Calculated properties

According to LAK on r²SCAN geometries, an In atom (with a share of the trapped electrons; neighbours O at 2.13, 2.19, 2.20 and 2.31 Å; nearest metal Zn at 2.52 Å; 3.7 Å from the defect) at an O vacancy holding one H (charge -1; as H on metal; the missing O was bonded to 1 In, 2 Ga and 1 Zn; nearest metals Ga at 1.8 Å, In at 2.5 Å, Ga at 2.5 Å, Zn at 2.7 Å and Zn at 2.9 Å) in amorphous InGaZnO4 of low density (5.53 g/cm³) (remark: such values missed their lab check, which had only other elements; a learned potential made the glass; it may ionize in a larger cell; metals trap two of the electrons, and in HSE06 such forms are almost never as stable as charge +1; includes a lasting rearrangement of the glass) has a ¹¹⁵In nuclear quadrupole coupling constant (C_Q) of -311 MHz and an asymmetry η<sub>Q</sub> of the quadrupole coupling tensor of 0.16.